First-principles data

interstitial C near the interface of SiO2 on the polar faces of 4H-SiC (model 3), 0.6 Å into the amorphous SiO2 from interface 2, the C face, (000-1), of 4H-SiC against SiO2, bonded to 1 C + 1 O at charge +2, bonded to 1 C + 1 H + 1 O + 1 Si at charge -2 by HSE06 (remark: one site in one model; includes a wider rearrangement of the stack; this method missed its lab check) → effective correlation energy U_eff at charge state +1 -0.65 eV